Simulation summary

CoMgIn3 [Pm-3m] by PET-OMat-S (machine-learned potential) (remark: doubtful: the cell and its end members may not have kept one structure) => energy of mixing from CoIn4 and CoMg4 in the Pm-3m structure -29.07 meV/atom
CoMg3In [P4/mmm] by PET-OMat-S (machine-learned potential) (remark: doubtful: the cell and its end members may not have kept one structure) => energy of mixing from CoIn4 and CoMg4 in the Pm-3m structure -45.05 meV/atom